First-principles data

- Zr4Rh4Sb3As (P-43m): GGA-PBEsol polycrystalline P-wave velocity 5.368 km s⁻¹, isotropic aggregate VS 2.823 km s⁻¹, θD from the mean sound velocity 347.0 K
- Na6TeSeH2 (Fm-3m): r2SCAN meta-GGA polycrystalline P-wave velocity 4.406 km s⁻¹, isotropic aggregate VS 2.739 km s⁻¹, θD from the mean sound velocity 333.0 K
- In8Al2AsPSb8 (C222): PET-OMat-S (machine-learned potential) polycrystalline P-wave velocity 3.700 km s⁻¹, isotropic aggregate VS 2.033 km s⁻¹, θD from the mean sound velocity 209.5 K
- RhAsSe (P213): PET-OMAD-S (machine-learned potential) polycrystalline P-wave velocity 5.375 km s⁻¹, isotropic aggregate VS 3.054 km s⁻¹, θD from the mean sound velocity 390.7 K
- Y10CdAg (I4/mmm): GGA-PBEsol polycrystalline P-wave velocity 3.869 km s⁻¹, isotropic aggregate VS 2.170 km s⁻¹, θD from the mean sound velocity 234.8 K
- SnSi5Ge8 (Cm): MACE-MPA-0 (machine-learned potential) polycrystalline P-wave velocity 5.294 km s⁻¹, isotropic aggregate VS 2.936 km s⁻¹, θD from the mean sound velocity 343.1 K
- inverse perovskite Ba3PbO: N12 polycrystalline P-wave velocity 3.308 km s⁻¹, isotropic aggregate VS 2.019 km s⁻¹, θD from the mean sound velocity 208.0 K
- NaLi3NpO5 (Cm): GGA-PBEsol polycrystalline P-wave velocity 4.526 km s⁻¹, isotropic aggregate VS 2.607 km s⁻¹, θD from the mean sound velocity 392.0 K
- Ga4SiGeTe2 (I-4): GGA-PBEsol polycrystalline P-wave velocity 4.351 km s⁻¹, isotropic aggregate VS 2.464 km s⁻¹, θD from the mean sound velocity 274.9 K
- GdPd2Si3 (P6/mmm): GGA-PBEsol polycrystalline P-wave velocity 4.953 km s⁻¹, isotropic aggregate VS 2.271 km s⁻¹, θD from the mean sound velocity 301.4 K
- Mg2Cd4Y3Ag3 (Imm2): GGA-PBEsol polycrystalline P-wave velocity 3.820 km s⁻¹, isotropic aggregate VS 1.922 km s⁻¹, θD from the mean sound velocity 233.1 K
- Ti2FeIr (P4/mmm): GGA-PBEsol polycrystalline P-wave velocity 5.601 km s⁻¹, isotropic aggregate VS 2.833 km s⁻¹, θD from the mean sound velocity 396.3 K
- ordered Ta0.25Nb0.75B (Pm-3m): HSE06 hybrid DFT polycrystalline P-wave velocity 7.389 km s⁻¹, isotropic aggregate VS 4.330 km s⁻¹, θD from the mean sound velocity 623.5 K
- Pd2Si (Fm-3m): PET-OMat-S (machine-learned potential) polycrystalline P-wave velocity 4.894 km s⁻¹, isotropic aggregate VS 2.037 km s⁻¹, θD from the mean sound velocity 274.3 K [expt.: Pd2Si (P-62m): Debye temperature = 337 K (calorimetric, low-temperature specific heat)]
- TaNbC (Pmc21): HSE06 hybrid DFT polycrystalline P-wave velocity 6.431 km s⁻¹, isotropic aggregate VS 3.688 km s⁻¹, θD from the mean sound velocity 508.8 K
- LaCuAu2 (Cmcm): GGA-PBEsol polycrystalline P-wave velocity 3.183 km s⁻¹, isotropic aggregate VS 1.406 km s⁻¹, θD from the mean sound velocity 172.1 K
- BaMgSeSO8 (R3): GGA-PBEsol polycrystalline P-wave velocity 4.763 km s⁻¹, isotropic aggregate VS 2.773 km s⁻¹, θD from the mean sound velocity 388.5 K
- Nb5MoN6 (P-31m): GGA-PBEsol polycrystalline P-wave velocity 8.513 km s⁻¹, isotropic aggregate VS 4.946 km s⁻¹, θD from the mean sound velocity 746.9 K
- BaSrPd2Pb6 (Amm2): GGA-PBEsol polycrystalline P-wave velocity 2.700 km s⁻¹, isotropic aggregate VS 1.132 km s⁻¹, θD from the mean sound velocity 124.3 K
- Nb5VNi2 (P-4m2): GGA-PBEsol polycrystalline P-wave velocity 6.034 km s⁻¹, isotropic aggregate VS 3.147 km s⁻¹, θD from the mean sound velocity 421.8 K
- ordered Mg2Si0.25Sn0.75 (Pm-3m): PET-OMat-S (machine-learned potential) polycrystalline P-wave velocity 4.970 km s⁻¹, isotropic aggregate VS 2.869 km s⁻¹, θD from the mean sound velocity 324.1 K
- Al2Ga4P5As (P1): PET-OMAD-S (machine-learned potential) polycrystalline P-wave velocity 5.952 km s⁻¹, isotropic aggregate VS 3.367 km s⁻¹, θD from the mean sound velocity 406.6 K
- TaNb3N4O4 (C2): GGA-PBEsol polycrystalline P-wave velocity 6.795 km s⁻¹, isotropic aggregate VS 3.233 km s⁻¹, θD from the mean sound velocity 460.4 K
- half-Heusler TiNiGe (F-43m): PBE0 polycrystalline P-wave velocity 6.595 km s⁻¹, isotropic aggregate VS 3.771 km s⁻¹, θD from the mean sound velocity 509.8 K
- CrFe4Ir4 (I4/mmm): GGA-PBEsol (remark: doubtful) polycrystalline P-wave velocity 5.027 km s⁻¹, isotropic aggregate VS 3.092 km s⁻¹, θD from the mean sound velocity 439.0 K
- VMnFeAl (F-43m): PET-OMat-S (machine-learned potential) polycrystalline P-wave velocity 7.013 km s⁻¹, isotropic aggregate VS 3.974 km s⁻¹, θD from the mean sound velocity 575.8 K
- RhAsTe (P213): HSE06 hybrid DFT polycrystalline P-wave velocity 5.441 km s⁻¹, isotropic aggregate VS 3.224 km s⁻¹, θD from the mean sound velocity 395.1 K
- Cd6SnO8 (Fm-3m): GGA-PBEsol polycrystalline P-wave velocity 5.055 km s⁻¹, isotropic aggregate VS 2.510 km s⁻¹, θD from the mean sound velocity 350.2 K
- Rb2Na2Pb4SbAs3 (Cm): r2SCAN meta-GGA polycrystalline P-wave velocity 2.639 km s⁻¹, isotropic aggregate VS 1.492 km s⁻¹, θD from the mean sound velocity 153.8 K
- In3GaAl4Sb7As (Pm): MACE-MPA-0 (machine-learned potential) polycrystalline P-wave velocity 3.960 km s⁻¹, isotropic aggregate VS 2.125 km s⁻¹, θD from the mean sound velocity 224.3 K
- Sr2Ni5PdSn (Cm): GGA-PBEsol polycrystalline P-wave velocity 4.181 km s⁻¹, isotropic aggregate VS 1.929 km s⁻¹, θD from the mean sound velocity 251.7 K
- Co2AgCu (R3m): GGA-PBEsol polycrystalline P-wave velocity 5.220 km s⁻¹, isotropic aggregate VS 2.638 km s⁻¹, θD from the mean sound velocity 381.0 K